Ba2TaGeO6 (P4/mmm) was studied in hybrid DFT (HSE06), where its volume equals 14 Å³ per atom.
SnBi4S7 (Cm) (-3% uniaxial strain along [100]) was studied in hybrid DFT (HSE06), where its unit cell dimension a equals 13.41 Å, its unit-cell edge length b equals 4.026 Å, its cell parameter along the c axis equals 11.97 Å, its ρ_calc equals 6.226 g/cc, its mean NN distance equals 2.717 Å and its shortest S–neighbor distance in the first coordination shell equals 2.607 Å.